DFT results

BeCd4SSe4 in Imm2, no. 44 by HSE06 -> theoretical bandgap 1.79 eV